Simulation summary

| formula | symmetry | functional | remark | longitudinal wave velocity of the polycrystalline aggregate [km s⁻¹] | isotropic aggregate VS [km s⁻¹] | Debye temperature from elastic constants [K] |
|---|---|---|---|---|---|---|
| SrCaSn2O6 | Fm-3m, No. 225 | MACE-MPA-0 (machine-learned potential) | - | 6.793 | 3.887 | 537.8 |
| Ti3Ag | Pm-3m, No. 221 | EAM (force field) | - | 4.949 | 2.310 | 295.5 |
| L12 Pt3Fe | Pm-3m | PET-OMat-S (machine-learned potential) | not the ground state | 4.180 | 2.124 | 287.9 |
| L12 Ni3Ge | - | MACE-MPA-0 (machine-learned potential) | - | 5.771 | 3.050 | 450.6 |